HSE06 gives the Be_Ga–Vac_As complex in zinc-blende GaAs (charge +1, spin 1/2, about Cs symmetry, nucleus: As with 4 Ga at 2.45 to 2.46 Å, 6.19 Å from the atom with the most spin) (remark: this charge is never the stable one; the isotropic part lacks core polarization; in a test radical the isotropic part was over 25% off the all-electron value) a ⁷⁵As principal hyperfine coupling constant of smallest magnitude of 24.8 MHz, a ⁷⁵As principal hyperfine coupling constant of intermediate magnitude of 25.7 MHz and a ⁷⁵As hyperfine principal component A_zz (largest in magnitude) of 38.3 MHz.